Formula  Symmetry  System  Functional  Remark  Result
BaCoZn3  Pm-3m  -  OFR2  -  D(E) averaged from about 0.2 eV below to about 0.2 eV above EF 0.499 states/eV per atom
tetragonal Ba2Cu3Se2Te2  I4/mmm  -  GGA-PBEsol  -  D(E) averaged from about 0.2 eV below to about 0.2 eV above EF 0.157 states/eV per atom
hexagonal Cu6Ga2BiSb  P-6m2  -  DFT-LDA  doubtful  D(E) averaged from about 0.2 eV below to about 0.2 eV above EF 0.403 states/eV per atom
cubic AuSnBi  F-43m  -  rev-vdW-DF2  -  D(E) averaged from about 0.2 eV below to about 0.2 eV above EF 0.407 states/eV per atom; Fermi velocity averaged over the Fermi surface 7.294 10⁵ m/s; ΔE (vs. I4mm phase) -28.17 meV per atom
monoclinic Hf3Si5Ge  C2  on the lattice of Ti3Si5Ge  HSE  -  D(E) averaged from about 0.2 eV below to about 0.2 eV above EF 0.265 states/eV per atom
trigonal Fe5Sn  P-3m1  -4.5% biaxial strain in the (0001) plane  DFT-LDA  -  D(E) averaged from about 0.2 eV below to about 0.2 eV above EF 0.939 states/eV per atom; spin polarization near the Fermi level -7.29 %; highest spin magnetic moment among all atomic sites 2.282 μB
tetragonal NpAu2Sn2  I4/mmm  -  r²SCAN  not the ground state  D(E) averaged from about 0.2 eV below to about 0.2 eV above EF 0.316 states/eV per atom; spin polarization near the Fermi level 8.55 %; highest spin magnetic moment among all atomic sites 4.048 μB
Mn4PAs3  Pm  +1.2% uniaxial strain along [001]  HSE  -  D(E) averaged from about 0.2 eV below to about 0.2 eV above EF 0.398 states/eV per atom; spin polarization near the Fermi level -20.69 %; highest spin magnetic moment among all atomic sites 3.233 μB
tetragonal Nb7Si  I4/mmm  -  AM05  -  D(E) averaged from about 0.2 eV below to about 0.2 eV above EF 1.050 states/eV per atom
orthorhombic WIr5  Amm2  -  OFR2  -  D(E) averaged from about 0.2 eV below to about 0.2 eV above EF 0.800 states/eV per atom
rhombohedral CrV2MoO6  R3  -1.6% biaxial strain in the (0001) plane  r²SCAN  doubtful  D(E) averaged from about 0.2 eV below to about 0.2 eV above EF 0.642 states/eV per atom; spin polarization near the Fermi level -19.08 %; highest spin magnetic moment among all atomic sites 2.604 μB
Ba2IrPtO6  P-3m1  -  WC  -  D(E) averaged from about 0.2 eV below to about 0.2 eV above EF 0.862 states/eV per atom
SrCaCo4C4  I422  -  r2SCAN-L  -  D(E) averaged from about 0.2 eV below to about 0.2 eV above EF 0.557 states/eV per atom
cubic Hf3NbN  Pm-3m  -  revTPSS  -  D(E) averaged from about 0.2 eV below to about 0.2 eV above EF 0.541 states/eV per atom
rhombohedral Sc4IrAg2Zn  R-3m  -  BEEF-vdW  -  D(E) averaged from about 0.2 eV below to about 0.2 eV above EF 0.745 states/eV per atom
WC-type zirconium monotelluride  -  +1.2% uniaxial strain along [11-20]  GGA-PBEsol  -  D(E) averaged from about 0.2 eV below to about 0.2 eV above EF 0.160 states/eV per atom; Fermi velocity averaged over the Fermi surface 2.799 10⁵ m/s; elastic strain energy 0.935 meV per atom; uniaxial tensile stress (negative in compression) 1.107 GPa
monoclinic Hf2S2SeTe  Cm  -  DFT-LDA  -  D(E) averaged from about 0.2 eV below to about 0.2 eV above EF 0.091 states/eV per atom
orthorhombic AlGaB4  Immm  -  MS2  -  D(E) averaged from about 0.2 eV below to about 0.2 eV above EF 0.134 states/eV per atom
tetragonal NiIr7  I4/mmm  -  SG4  -  D(E) averaged from about 0.2 eV below to about 0.2 eV above EF 1.157 states/eV per atom; GH 207.6 GPa; Young's modulus E in the Hill approximation 525.0 GPa; C11 587.1 GPa; C12 270.9 GPa; C13 261.2 GPa
rhombohedral Fe2AsCl  R3m  -  SCAN  -  D(E) averaged from about 0.2 eV below to about 0.2 eV above EF 0.709 states/eV per atom; Fermi velocity averaged over the Fermi surface 1.849 10⁵ m/s; spin polarization near the Fermi level -58.50 %; highest spin magnetic moment among all atomic sites 3.086 μB
In3AlSb4  P2/m  +3.6% shear strain between [100] and [010]  GGA-PBEsol  -  D(E) averaged from about 0.2 eV below to about 0.2 eV above EF 0.594 states/eV per atom; elastic strain energy 2.542 meV per atom; shear stress component 0.806 GPa
Ti4InPbN2  P-6m2  -1.2% biaxial strain in the (0001) plane  r2SCAN-L  -  D(E) averaged from about 0.2 eV below to about 0.2 eV above EF 0.729 states/eV per atom; elastic strain energy 4.063 meV per atom; mean biaxial stress (tension positive) -2.894 GPa
ZnMn2CrO6  R3  +0.75% biaxial strain in the (0001) plane  r²SCAN  doubtful: the cell's symmetry or starting geometry may have kept it from a lower structure  D(E) averaged from about 0.2 eV below to about 0.2 eV above EF 0.208 states/eV per atom; spin polarization near the Fermi level 100 %
Pd6Se  R-3m  -  AM05  doubtful: the average over energy may be far from the value at the Fermi level itself, and can even change the other way  D(E) averaged from about 0.2 eV below to about 0.2 eV above EF 0.813 states/eV per atom